Simulation summary

Al2Se3 (space group Cc, No. 9) / a fit to the RPA's screening (on r2SCAN's bands) / reciprocal screening length: 1.18 Å⁻¹